Simulation summary

AlN (wurtzite), Ca content 12.5% and Ge content 12.5% of cation sites, zero external stress, random alloy modelled by one Al36Ca6Ge6N48 SQS by r2SCAN+rVV10 (remark: not checked against measurements) => cell length a 3.189 angstrom, lattice constant c 5.091 angstrom
amorphous InGaZnO4 generated with a cooling rate of 3 K/ps, O atom (bonded to 2 In and 1 Ga; 4.00 Å from the defect) at interstitial H (charge -1; as a hydroxyl; nearest metals Ga at 2.4 Å, Ga at 2.4 Å, Zn at 2.5 Å, In at 3.1 Å and In at 3.2 Å) by DFT-r2SCAN (remark: not checked against measurements; a learned potential made the glass; metals trap two of the electrons, and in HSE06 such forms are almost never as stable as charge +1; includes a lasting rearrangement of the glass; without the cell's charged background, about 0.2 eV higher per unit of positive charge; with the core hole its sign may differ) => O 1s BE shift (initial state only) vs. mean O BE of the defect-free film -0.41 eV, initial-state O 1s core-level shift (CLS) from the same atom's binding energy in the pristine structure -0.03 eV
m-hafnia, C dopant on an O site (CO), charge +3, spin 1/2, on the O site with 3 Hf at a mean 2.08 Å, about C1 symmetry, nucleus: O with 4 Hf at 2.12 to 2.28 Å, 2.52 Å from the atom with the most spin by DFT-HSE06 => ¹⁷O principal hyperfine coupling constant (smallest in magnitude) -9.65 MHz, ¹⁷O A-tensor eigenvalue of intermediate magnitude -9.81 MHz, principal component of A(¹⁷O) with the largest absolute value -19.8 MHz, core correction A_1c to the ¹⁷O Fermi-contact hyperfine coupling 2.18 MHz
the gas-phase dissociative ionization e⁻ + GaMe3(SMe2) → GaMe3 + Me2S⁺ + 2 e⁻ by ωB97M-V//ωB97X-D3(BJ) (remark: not checked against measurements) => thermochemical threshold at 0 K 9.10 eV
a 3-atom Cu cluster on Si(111), with one H on each top Si atom, unreacted with the surface by r2SCAN+rVV10 (remark: this method missed its lab check; rests on an intact structure that is metastable against reacting with the surface) => energy of the heaped or upright form less the flat-lying form -0.09 eV
reaction in which HF2⁻, accompanied by NH4⁺, splits the Si–N bond of the silicon nitride model fragment Si(NH2)2F-NHSiH3 in an aqueous medium, associative mechanism, 3 additional explicit waters, preformed etchant complex at 1 mol/L by PBE0-D3(BJ)/SMD//B3LYP-D4 (remark: this method missed its lab check) => ΔG_PC relative to isolated reactants (T = 25 °C) -92.6 kJ mol⁻¹
bare, unpassivated (110) RuAl, Cl atom (bonded to Si, and to Ru of the surface; one of 4 alike) of intact adsorbed Si2Cl6, surface coverage 1.00 nm⁻² by PBEsol ΔSCF on r2SCAN+rVV10 geometries (remark: its lab check passed, but had no case like this; at best metastable, as a reacted form is lower) => BE(Cl 2p3/2) relative to the Fermi edge with single-line experimental calibration 200.48 eV
4H-SiC(000-1), with one F on each top C atom, etch step F2(g) → F (near the surface, with no covalent bond to it) + F (on its neighbour Si), with the surface's C-Si parted (the first reaction of F2 near the C-Si back bond of (*Si)3CF), 0.98 nm² cell by HSE06-D3(BJ)//r2SCAN+rVV10 (remark: r2SCAN+rVV10 missed its lab check on barriers; another bond may react more easily; on the hexagonally stacked one of this polytype's two terraces) => activation energy from the adsorbed state 1.85 eV, transition state energy with respect to the separated reactants 1.81 eV, largest cumulative energy rise between any state and a later one on the reaction pathway 1.85 eV
loss of one Cl atom from adsorbed BHCl to the Ru(0001) surface, leaving BH* and Cl* by r2SCAN+rVV10//rev-vdW-DF2 (remark: the same calculation in rev-vdW-DF2 missed its lab check) => forward activation barrier from the adsorbed reactant 0.38 eV
Si–Ge bond cleavage in Si(GeH3)2(OH)-GeH3 (a cluster model of SiGe) by F⁻ in aqueous solution, associative pathway, 3 additional explicit waters, etchant concentration 1 mol/L by ωB97M-V/SMD//B3LYP-D4 (remark: this method missed its lab check; ωB97M-V's barriers for Ge and SiGe are far above those from measured etch rates) => gas-phase electronic component of the free-energy barrier at 25 °C -119.9 kJ mol⁻¹, implicit solvation term in ΔG‡ (25 °C) 90.3 kJ mol⁻¹, zero-point component ΔE_ZPE of the Gibbs activation energy at 25 °C 11.2 kJ mol⁻¹, thermal contribution to the activation enthalpy (excluding zero-point energy) at 25 °C -3.6 kJ mol⁻¹, entropy term (-TΔS) of the free energy barrier at 25 °C 66.0 kJ mol⁻¹
borophosphosilicate glass with three B and two P to 14 Si (modelled as Si28B6P4O75), one CO molecule by PBE0-D3(BJ) on r2SCAN+rVV10 geometries (remark: not checked against measurements; the glass is a bond-switching model) => solution energy at the most stable site (relative to the free gas, negative if bound, median of 5 cells) -0.27 eV
amorphous Al2O3 with 7.2 OH per nm², C atom (bonded to 3 H and C) of intact adsorbed acetic acid, coverage 0.90 per nm² by r2SCAN ΔSCF on r2SCAN+rVV10 geometries (remark: one small patch, and a learned potential made the glass; the surface is metastable, as it has a lower form) => E_B(C 1s) (adsorbate-free surface E_vac = 0, calibrated to one experimental line) 291.22 eV
TaN(10-11) surface reaction Ta(NH)Cl4* → TaNCl4* + H* (ε phase, N-terminated slab) by harmonic transition-state theory on r2SCAN+rVV10//rev-vdW-DF2 (remark: the same calculation in rev-vdW-DF2 missed its lab check on barriers; a bond is so stretched that an adsorbate may be little more than its pieces; the barrier may be far too high, as the path may not begin at the reactant's lowest pose) => 200 °C forward rate constant, log10(k/s⁻¹) -7.6, 300 °C forward rate constant, log10(k/s⁻¹) -4.1, 400 °C forward rate constant, log10(k/s⁻¹) -1.7
organosilica glass (SiCOH) with equimolar CH3 and Si (model composition Si22C22O33H66), one HF molecule, at rest in the lowest-energy site of one cell, centered 2.61 Å from the nearest atom of the pristine glass, shortest contact H–O 1.70 Å by r2SCAN+rVV10 (remark: the glass is a bond-switching model) => highest harmonic frequency of the guest (host atoms fixed) 3510 cm-1, 2nd highest harmonic eigenfrequency of the guest with the glass immobilised 740 cm-1, rigid-host harmonic frequency ω of guest mode 3 (in descending order of frequency) 670 cm-1, 4th highest harmonic normal-mode frequency of the gas species with the glass network fixed 170 cm-1, 5th highest harmonic normal-mode frequency of the gas species with the glass network fixed 90 cm-1, 6th highest harmonic normal-mode frequency of the gas species with the glass network fixed 50 cm-1
gas-phase reaction CH3N(CH3)CHO → CH3N(CH2)CHO + H by CCSD(T)//PBE0-D3(BJ) (remark: not checked against measurements) => molar enthalpy of reaction at 298 K 391.4 kJ mol⁻¹
surface reaction MoCl4(ads) + AlH2(ads) → AlH2Cl(ads) + MoCl3(ads) on Mo(110) by harmonic transition-state theory on r2SCAN+rVV10//rev-vdW-DF2 (remark: the same calculation in rev-vdW-DF2 missed its lab check on barriers; only an estimate, as no saddle converged) => log10(k_f/s⁻¹) at 200 °C, per site at unit coverages 3.4, log10(k_f/s⁻¹) at 300 °C, per site at unit coverages 4.8, log10(k_f/s⁻¹) at 400 °C, per site at unit coverages 5.8, lg(k_rev/s⁻¹) at 300 °C, site-normalised, unit coverages 8.9